First-principles data

crystal	space group	theory	result
orthorhombic AlSn₂Se₅F	No. 25	r2SCAN+rVV10	formation energy from the elements -1.01 eV/atom
tetragonal Co₂NiAl₂	No. 107	GGA-PBEsol	G 96 GPa; Young's modulus 246 GPa